Simulation summary

Q: What does HSE12s give for the intermetallic RuAl8 (110) surface [I4/mmm] (11.9 Å thick film)?
A: The density of states within about 0.2 eV of the Fermi energy is 0.407 states/eV per atom.